First-principles data

According to PBEsol on HSE06 geometries, the model's 6 O atoms bonded to four Al in the amorphous Al2O3 in a stack of a-Al2O3 on a-InGaZn4O7 (remark: atoms' shifts narrowly missed their lab check; one small model of the interface) has a mean initial-state O 1s binding-energy shift (relative to the mean line inside the amorphous Al2O3) of 0.23 eV, a lowest initial-state O 1s binding-energy shift (relative to the mean line inside the amorphous Al2O3) of -0.17 eV and a highest initial-state O 1s binding-energy shift (relative to the mean line inside the amorphous Al2O3) of 0.81 eV.